Computed values

Compound	Theory	Remark	Result
surface reaction between Zn(C₂H₅)* and MoO₂F₂* giving Zn(C₂H₅)F* and MoO₂F* on molybdenum (110)	harmonic transition-state theory on optB88-vdW//rev-vdW-DF2	the same calculation in rev-vdW-DF2 missed its lab check on barriers; only an estimate, as no saddle converged	log10 of the forward rate constant in site⁻¹ s⁻¹ at 200 °C and unit coverages 8.6; log10 of the forward rate constant in site⁻¹ s⁻¹ at 300 °C and unit coverages 9.4; log10 of the forward rate constant in site⁻¹ s⁻¹ at 400 °C and unit coverages 10.0; log10 kb (s⁻¹ per site, unit coverages) at 300 °C 11.4
decomposition of adsorbed RuO₃(OH) to adsorbed RuO₃ and adsorbed OH on the Ru(0001) surface	harmonic transition-state theory on r²SCAN+rVV10//rev-vdW-DF2	the same calculation in rev-vdW-DF2 missed its lab check on barriers	log10 of the forward rate constant in s⁻¹ at 200 °C 11.3; log10 of the forward rate constant in s⁻¹ at 300 °C 11.6; log10 of the forward rate constant in s⁻¹ at 400 °C 11.9; log10 kb (s⁻¹ per site, unit coverages) at 300 °C 7.7
the reaction NH3* → NH2* + H* on Rh(111)	harmonic transition-state theory on r²SCAN+rVV10//rev-vdW-DF2	the same calculation in rev-vdW-DF2 missed its lab check on barriers; the slab's lower magnetic state isn't used	log10 of the forward rate constant in s⁻¹ at 200 °C -0.8; log10 of the forward rate constant in s⁻¹ at 300 °C 1.5; log10 of the forward rate constant in s⁻¹ at 400 °C 3.1; log10 kb (s⁻¹ per site, unit coverages) at 300 °C 1.8; log10 γ at 300 °C, γ = reaction probability per gas-surface collision -3.6
BH(a) → B(a) + H(a) dissociation step on the Ir(111) facet	harmonic transition-state theory on r²SCAN+rVV10//rev-vdW-DF2	the same calculation in rev-vdW-DF2 missed its lab check on barriers	log10 of the forward rate constant in s⁻¹ at 200 °C 10.5; log10 of the forward rate constant in s⁻¹ at 300 °C 10.9; log10 of the forward rate constant in s⁻¹ at 400 °C 11.2; log10 kb (s⁻¹ per site, unit coverages) at 300 °C 11.6